We ran r2SCAN+rVV10 on wurtzite Al0.75Sc0.25N with La on 8.33% of the cation sites ((0001) film at +1% biaxial strain, one quasi-random Al32Sc12La4N48 cell, single domain) (remark: not checked against measurements) and found that its elastic stiffness C11 is 261 GPa, its elastic stiffness C12 is 133 GPa, its elastic stiffness C13 is 117 GPa, its elastic stiffness C33 is 218 GPa and its elastic stiffness C44 is 88 GPa.
When w-Al0.67Sc0.33N:(Ca,O) with Ca substituting 4.17% of cations and O substituting 4.17% of anions (σ = 0, monodomain, single SQS configuration, Al30Sc16Ca2N46O2) is calculated with HSE06 (remark: not checked against measurements), the elastic stiffness C11 is 298 GPa, the elastic stiffness C12 is 152 GPa, the elastic stiffness C13 is 131 GPa, the elastic stiffness C33 is 180 GPa and the elastic stiffness C44 is 105 GPa.
We ran PBEsol on wurtzite AlN with 8.33% Zn and 8.33% Zr on the cation sublattice (film orientation (0001), -3% biaxial strain, single quasi-random Al40Zn4Zr4N48 supercell, mono-domain) (remark: not checked against measurements) and found that its elastic stiffness C11 is 374 GPa, its elastic stiffness C12 is 175 GPa, its elastic stiffness C13 is 124 GPa, its elastic stiffness C33 is 372 GPa and its elastic stiffness C44 is 78 GPa.
When polar orthorhombic (Pca21) HfO2 with Ce on 6.25% of the cation sites (single-domain (111) epitaxial film at +1% in-plane biaxial strain, single Hf30Ce2O64 SQS, 1 ∥ long axis, 3 ∥ polarization defined relative to the fluorite phase) is calculated with r2SCAN+rVV10 (remark: not checked against measurements), the elastic stiffness C11 is 360 GPa, the elastic stiffness C22 is 399 GPa, the elastic stiffness C33 is 390 GPa, the elastic stiffness C23 is 129 GPa, the elastic stiffness C13 is 105 GPa and the elastic stiffness C12 is 138 GPa.
When ZrO2 (polar orthorhombic, No. 29) doped with Sr and Ta on 3.12% and 6.25% of the cation sites respectively (zero stress, single Zr29Ta2SrO64 SQS, single domain, axis 1 ∥ long axis, axis 3 ∥ P (fluorite reference)) is calculated with PBEsol (remark: not checked against measurements), the elastic stiffness C11 is 349 GPa, the elastic stiffness C22 is 363 GPa, the elastic stiffness C33 is 348 GPa, the elastic stiffness C23 is 123 GPa, the elastic stiffness C13 is 108 GPa and the elastic stiffness C12 is 141 GPa.
We ran LDA on polar orthorhombic Hf0.5Zr0.5O2 (space group 29) with cation-site Sr at 6.25% and compensating O vacancies on 3.12% of the O sublattice (single-domain (111) epitaxial film at -2% in-plane biaxial strain, single Hf15Zr15Sr2O62 SQS, 1 ∥ long axis, 3 ∥ polarization defined relative to the fluorite phase) (remark: not checked against measurements) and found that its elastic stiffness C11 is 388 GPa, its elastic stiffness C22 is 378 GPa, its elastic stiffness C33 is 375 GPa, its elastic stiffness C23 is 135 GPa, its elastic stiffness C13 is 149 GPa and its elastic stiffness C12 is 175 GPa.
When wurtzite AlN with 25% Sr and 25% Hf on the cation sublattice (σ = 0, monodomain, single SQS configuration, Al24Sr12Hf12N48) is calculated with HSE06 (remark: not checked against measurements), the elastic stiffness C11 is 209 GPa, the elastic stiffness C12 is 111 GPa, the elastic stiffness C13 is 100 GPa, the elastic stiffness C33 is 158 GPa and the elastic stiffness C44 is 67 GPa.
When wurtzite GaN doped with Hf (12.5% of cation sites), charge-compensated by cation vacancies (4.17% of cation sites) (σ = 0, monodomain, single SQS configuration, Ga40Hf6N48) is calculated with r2SCAN+rVV10 (remark: not checked against measurements), the elastic stiffness C11 is 306 GPa, the elastic stiffness C12 is 133 GPa, the elastic stiffness C13 is 103 GPa, the elastic stiffness C33 is 291 GPa and the elastic stiffness C44 is 84 GPa.
When ZrO2 in the polar orthorhombic Pca2_1 phase ((111) film, -2% biaxial strain, single domain, axis 1 = long axis, axis 3 ∥ P (fluorite reference)) is calculated with r2SCAN (remark: not checked against measurements), the elastic stiffness C11 is 411 GPa, the elastic stiffness C22 is 401 GPa, the elastic stiffness C33 is 382 GPa, the elastic stiffness C23 is 134 GPa, the elastic stiffness C13 is 127 GPa and the elastic stiffness C12 is 169 GPa.
We ran r2SCAN+rVV10 on orthorhombic Pca2_1 ZrO2 with La and Ti on 12.5% and 6.25% of the cation sites and compensating V_O on 3.12% of the O sites (zero stress, single Zr26La4Ti2O62 SQS, single domain, axis 1 ∥ long axis, axis 3 ∥ P (fluorite reference)) (remark: not checked against measurements; the polar phase is strongly distorted) and found that its elastic stiffness C11 is 287 GPa, its elastic stiffness C22 is 359 GPa, its elastic stiffness C33 is 348 GPa, its elastic stiffness C23 is 127 GPa, its elastic stiffness C13 is 95 GPa and its elastic stiffness C12 is 135 GPa.
We ran r2SCAN+rVV10 on wurtzite AlN with 4.17% Mg and 4.17% Sn on the cation sublattice (σ = 0, monodomain, single SQS configuration, Al44Mg2Sn2N48) (remark: not checked against measurements) and found that its elastic stiffness C11 is 388 GPa, its elastic stiffness C12 is 137 GPa, its elastic stiffness C13 is 106 GPa, its elastic stiffness C33 is 364 GPa and its elastic stiffness C44 is 115 GPa.
We ran r2SCAN on wurtzite AlN with 8.33% Mg and 8.33% Ti on the cation sublattice (film orientation (0001), +1% biaxial strain, single quasi-random Al40Mg4Ti4N48 supercell, mono-domain) (remark: not checked against measurements) and found that its elastic stiffness C11 is 351 GPa, its elastic stiffness C12 is 127 GPa, its elastic stiffness C13 is 112 GPa, its elastic stiffness C33 is 284 GPa and its elastic stiffness C44 is 117 GPa.
When wurtzite Al0.75Sc0.25N with C on 4.17% of the anion sites and O on 4.17% of the anion sites (stress-free, one quasi-random Al36Sc12C2N44O2 cell, single domain) is calculated with HSE06 (remark: not checked against measurements), the elastic stiffness C11 is 333 GPa, the elastic stiffness C12 is 155 GPa, the elastic stiffness C13 is 126 GPa, the elastic stiffness C33 is 233 GPa and the elastic stiffness C44 is 111 GPa.
We ran HSE06 on wurtzite Al0.75Sc0.25N with 4.17% Ca and 4.17% Si on the cation sublattice (σ = 0, monodomain, single SQS configuration, Al32Sc12Si2Ca2N48) (remark: not checked against measurements) and found that its elastic stiffness C11 is 312 GPa, its elastic stiffness C12 is 146 GPa, its elastic stiffness C13 is 126 GPa, its elastic stiffness C33 is 243 GPa and its elastic stiffness C44 is 101 GPa.
We ran LDA on wurtzite Al0.67Sc0.33N with Mg on 6.25% of the cation sites and compensating vacancies on 2.08% of the N sites (σ = 0, monodomain, single SQS configuration, Al29Sc16Mg3N47) (remark: not checked against measurements) and found that its elastic stiffness C11 is 282 GPa, its elastic stiffness C12 is 150 GPa, its elastic stiffness C13 is 131 GPa, its elastic stiffness C33 is 158 GPa and its elastic stiffness C44 is 94 GPa.
We ran r2SCAN+rVV10 on wurtzite GaN with Be on 16.7% of the cation sites and Zr on 16.7% of the cation sites (stress-free, one quasi-random Ga32Be8Zr8N48 cell, single domain) (remark: not checked against measurements) and found that its elastic stiffness C11 is 299 GPa, its elastic stiffness C12 is 137 GPa, its elastic stiffness C13 is 121 GPa, its elastic stiffness C33 is 283 GPa and its elastic stiffness C44 is 85 GPa.